DFT results

[r²SCAN] ordered Sn0.75Ge0.25Se (space group Pmn21): theoretical widest gap near the Fermi level = 0.667 eV, theoretical gap between filled and empty levels = 0.667 eV
[DD-r²SCANH] Pb8S5Se3 (space group Pm): theoretical widest gap near the Fermi level = 0.896 eV, theoretical gap between filled and empty levels = 0.896 eV